Al(110) (Fm3̄m)/Cr₅B₃(101) (I4/mcm) interface
functional: r2SCAN+rVV10
ideal work of separation: 3.83 J m-2
shortest interatomic distance across the interface: 2.16 Å
work function difference (Al minus Cr₅B₃): -0.712 eV

NbFeSb(110) (F4̄3m)/TiS₃(001) (P2₁/m) interface
functional: r2SCAN+rVV10
ideal work of separation: 1.44 J m-2
shortest interatomic distance across the interface: 2.19 Å
dipole-induced potential shift at the interface: -1.26 eV

Cmcm Pd3S(110) on Fddd TiSi2(111), fit 2
functional: r2SCAN+rVV10
ideal work of separation: 3.39 J m-2
shortest interatomic distance across the interface: 2.26 Å
work function difference (Pd₃S minus TiSi₂): 0.347 eV

ScPt(111) (Pm3̄m)/CuTe(001) (Pmmn) interface
functional: r2SCAN+rVV10
ideal work of separation: 1.77 J m-2
shortest interatomic distance across the interface: 2.61 Å
work function difference (ScPt minus CuTe): -1.95 eV

Nb(110) (Im3̄m)/Nb₂B₃(010) (Cmcm) interface
functional: r2SCAN+rVV10
ideal work of separation: 4.18 J m-2
shortest interatomic distance across the interface: 2.70 Å
work function difference (Nb minus Nb₂B₃): 0.511 eV

AlSb(110) (F4̄3m)/CaTiO₃(001) (Pnma) interface, coincidence cell 2
functional: r2SCAN+rVV10
ideal work of separation: 0.877 J m-2
shortest interatomic distance across the interface: 1.78 Å
dipole-induced potential shift at the interface: 1.44 eV

Nb₃B₂(100) (P4/mbm)/Ag₂BaSnS₄(001) (I222) interface
functional: r2SCAN+rVV10
remark: this method failed a lab check: work of separation
ideal work of separation: 2.41 J m-2

Sr₃As₄(110) (Fdd2)/Ga₂O₃(100) (C2/m) interface
functional: r2SCAN+rVV10
ideal work of separation: 0.645 J m-2
shortest interatomic distance across the interface: 2.40 Å
dipole-induced potential shift at the interface: -0.395 eV

P63/mmc YCuO2(11-20) on F-43m InP(100)
functional: r2SCAN+rVV10
ideal work of separation: 1.14 J m-2
shortest interatomic distance across the interface: 2.20 Å
dipole-induced potential shift at the interface: -1.43 eV

Si₃N₄(101̄0) (P6₃/m)/LaTaO₄(100) (P2₁/c) interface
functional: r2SCAN+rVV10
ideal work of separation: 2.44 J m-2
shortest interatomic distance across the interface: 1.69 Å
dipole-induced potential shift at the interface: 2.72 eV

Fm-3m Ag(100) on Pnma SrNbO3(010)
functional: r2SCAN+rVV10
ideal work of separation: 1.35 J m-2
shortest interatomic distance across the interface: 2.55 Å
work function difference (Ag minus SrNbO₃): 2.34 eV

GeS(001) (Pnma)/Ba₄Sb₂O(001) (I4/mmm) interface
functional: r2SCAN+rVV10
ideal work of separation: 0.777 J m-2
shortest interatomic distance across the interface: 2.64 Å
dipole-induced potential shift at the interface: 0.254 eV